DFT results

Crystal; Case; Theory; Remark; Result
amorphous In-Ga oxide (In:Ga = 3:1); "O atom (bonded to 2 In and 1 Ga; 3.31 Å from the defect) at an O vacancy with one H 3.2 Å away (charge -1; as H on metal; the missing O was bonded to 4 In; the metals nearest to the vacant site are In at 1.8 Å, In at 1.8 Å, In at 2.4 Å, In at 3.8 Å and In at 3.8 Å)"; HSE06 on r2SCAN geometries; "such values missed their lab check; a learned potential made the glass; metals trap two of the electrons, and in HSE06 such forms are almost never as stable as charge +1"; nuclear quadrupole coupling constant C_Q of ¹⁷O 5.66 MHz
amorphous In-Ga-Zn oxide (In:Ga:Zn = 1:4:1); O atom (bonded to 3 Ga at 1.87 to 1.99 Å), defect-free, quenched sample 4; r2SCAN meta-GGA; "such values missed their lab check; a learned potential made the glass"; "nuclear quadrupole coupling constant C_Q of ¹⁷O 4.72 MHz; quadrupolar asymmetry 0.28"
Ga2O3 with an amorphous structure; "O atom (bonded to 3 Ga; 2.55 Å from the defect) (the higher in coupling of 2 such) at an O vacancy holding one H (charge +1; as H on metal; the missing O was bonded to 3 Ga; nearest metals Ga at 1.9 Å, Ga at 2.1 Å, Ga at 2.1 Å, Ga at 3.0 Å and Ga at 3.2 Å)"; HSE06 on r2SCAN geometries; "such values missed their lab check; a learned potential made the glass; the sign means little, as η is near 1"; nuclear quadrupole coupling constant C_Q of ¹⁷O 5.39 MHz
amorphous In-Ga-Zn-O (In:Ga:Zn = 2:1:3); "O atom (bonded to 3 In and 1 Zn; 3.64 Å from the defect) at an O vacancy (charge +2; the missing O was bonded to 3 In and 1 Zn; nearest metals In at 2.2 Å, Zn at 2.4 Å, In at 2.4 Å, In at 2.5 Å and Zn at 2.8 Å)"; HSE06 on r2SCAN geometries; "such values missed their lab check; a learned potential made the glass"; nuclear quadrupole coupling constant C_Q of ¹⁷O 3.11 MHz
non-crystalline In-Zn oxide of metal composition In:Zn = 1:5; "O atom (bonded to 1 In and 3 Zn; 3.21 Å from the defect) at an O vacancy (charge +2; the missing O was bonded to 4 Zn; nearest metals Zn at 1.7 Å, Zn at 2.4 Å, Zn at 2.7 Å, Zn at 2.9 Å and In at 3.1 Å)"; HSE06 on r2SCAN geometries; "such values missed their lab check; a learned potential made the glass; includes a lasting rearrangement of the glass"; nuclear quadrupole coupling constant C_Q of ¹⁷O 2.66 MHz
amorphous In-Ga-Zn-O (In:Ga:Zn = 3:2:1); "O atom (bonded to 1 In and 2 Ga; 2.92 Å from the defect) at interstitial H (charge -1; as a hydroxyl; nearest metals Ga at 2.3 Å, Zn at 2.6 Å, In at 2.7 Å, Ga at 2.7 Å and Ga at 3.0 Å)"; HSE06 on r2SCAN geometries; "such values missed their lab check; a learned potential made the glass; it may ionize in a larger cell; metals trap two of the electrons, and in HSE06 such forms are almost never as stable as charge +1"; nuclear quadrupole coupling constant C_Q of ¹⁷O 5.28 MHz
non-crystalline In-Zn oxide of metal composition In:Zn = 1:3; "O atom (bonded to 4 Zn; 2.85 Å from the defect) at interstitial H (charge +1; as a hydroxyl; nearest metals Zn at 2.3 Å, In at 2.5 Å, In at 2.5 Å, In at 2.7 Å and In at 2.8 Å)"; HSE06 on r2SCAN geometries; "such values missed their lab check; a learned potential made the glass"; nuclear quadrupole coupling constant C_Q of ¹⁷O -1.56 MHz
amorphous In-Ga oxide (In:Ga = 1:5); O atom (bonded to 3 Ga at 1.88 to 1.90 Å) (the lower in coupling of 2 such), defect-free, quenched sample 7; HSE06 on r2SCAN geometries; "such values missed their lab check; a learned potential made the glass"; nuclear quadrupole coupling constant C_Q of ¹⁷O 5.28 MHz
amorphous In-Ga-Zn oxide (In:Ga:Zn = 2:1:2); "O atom (bonded to 1 In and 3 Zn; 3.38 Å from the defect) at an O vacancy (charge +2; the missing O was bonded to 1 In, 1 Ga and 1 Zn; nearest metals Zn at 2.7 Å, Zn at 2.7 Å, Ga at 2.8 Å, In at 3.1 Å and Ga at 3.6 Å)"; r2SCAN meta-GGA; "such values missed their lab check; a learned potential made the glass; includes a lasting rearrangement of the glass"; "nuclear quadrupole coupling constant C_Q of ¹⁷O -2.89 MHz; quadrupolar asymmetry 0.33"
non-crystalline Ga-Zn oxide of metal composition Ga:Zn = 1:5; O atom (bonded to 3 Ga at 1.86 to 1.92 Å), defect-free, melt-quenched sample 3; r2SCAN meta-GGA; "such values missed their lab check; a learned potential made the glass"; "nuclear quadrupole coupling constant C_Q of ¹⁷O 6.20 MHz; quadrupolar asymmetry 0.17"
non-crystalline In-Ga oxide of metal composition In:Ga = 1:2; "O atom (bonded to 1 In and 2 Ga; 3.76 Å from the defect) at an O vacancy holding one H (charge -1; as H on metal; the missing O was bonded to 2 In and 2 Ga; nearest metals In at 1.8 Å, Ga at 2.0 Å, In at 2.1 Å, Ga at 2.5 Å and Ga at 3.7 Å)"; r2SCAN meta-GGA; "such values missed their lab check; a learned potential made the glass; metals trap two of the electrons, and in HSE06 such forms are almost never as stable as charge +1"; "nuclear quadrupole coupling constant C_Q of ¹⁷O 5.27 MHz; quadrupolar asymmetry 0.43"
non-crystalline In-Zn oxide of metal composition In:Zn = 1:1; "O atom (bonded to 1 In and 3 Zn; to 1 In and 2 Zn without the defect; 3.36 Å from the defect) at an O vacancy with one H 3.6 Å away (charge -1; as H on metal; the missing O was bonded to 1 In and 3 Zn; the metals nearest to the vacant site are In at 2.0 Å, Zn at 2.1 Å, In at 2.4 Å, In at 2.6 Å and Zn at 3.1 Å)"; HSE06 on r2SCAN geometries; "such values missed their lab check; a learned potential made the glass; it may ionize in a larger cell; metals trap two of the electrons, and in HSE06 such forms are almost never as stable as charge +1; the sign means little, as η is near 1"; nuclear quadrupole coupling constant C_Q of ¹⁷O 3.00 MHz
non-crystalline In-Zn oxide of metal composition In:Zn = 1:2; O atom (bonded to 2 In and 2 Zn at 1.98 to 2.21 Å), defect-free, melt-quenched sample 6; HSE06 on r2SCAN geometries; "such values missed their lab check; a learned potential made the glass; the sign means little, as η is near 1"; nuclear quadrupole coupling constant C_Q of ¹⁷O 2.94 MHz
amorphous In-Ga-Zn-O (In:Ga:Zn = 2:3:1); O atom (bonded to 3 Ga at 1.81 to 1.90 Å), defect-free, melt-quenched sample 6; r2SCAN meta-GGA; "such values missed their lab check; a learned potential made the glass"; "nuclear quadrupole coupling constant C_Q of ¹⁷O 6.05 MHz; quadrupolar asymmetry 0.25"
amorphous In-Ga-Zn oxide (In:Ga:Zn = 1:2:1); O atom (bonded to 2 In and 1 Ga at 1.83 to 2.18 Å), defect-free, quenched sample 5; HSE06 on r2SCAN geometries; "such values missed their lab check; a learned potential made the glass"; nuclear quadrupole coupling constant C_Q of ¹⁷O 4.80 MHz
non-crystalline Ga-Zn oxide of metal composition Ga:Zn = 2:1; "O atom (bonded to 3 Ga and 1 Zn; 3.46 Å from the defect) at an O vacancy (charge 0; the missing O was bonded to 2 Ga and 2 Zn; nearest metals Ga at 1.6 Å, Ga at 1.8 Å, Zn at 2.5 Å, Zn at 2.6 Å and Zn at 2.8 Å)"; r2SCAN meta-GGA; "such values missed their lab check; a learned potential made the glass"; "nuclear quadrupole coupling constant C_Q of ¹⁷O -1.04 MHz; quadrupolar asymmetry 0.83"